With DFT-r2SCAN, we obtain for a Re-for-Ti substitution (Re_{Ti}) in antiferrodistortive strontium titanate (charge +3, atom: Ti with 6 O at 1.92 to 2.00 Å, 5.5 Å from the defect) a ground-state Bader charge of Ti of 2.31 e and a shift in the QTAIM atomic charge of Ti from its value in the defect-free crystal of 0.02 e.
With r2SCAN on r2SCAN+rVV10 geometries, we obtain for a surface Ti atom (bonded to 5 O, and to Cl of the adsorbate; 0.8 Å below the adsorbate-free surface's top heavy atom) beside reacted SiH2Cl2 (split into ClH2Si (on O and Ti) and Cl (on Ti)) on bare (101) surface of anatase TiO2 (coverage 0.86 per nm²) (remark: other products may be lower) a Bader charge on Ti in the ground state of 2.28 e and a Q_Bader of Ti (final state, incl. core-hole charge) of 2.08 e.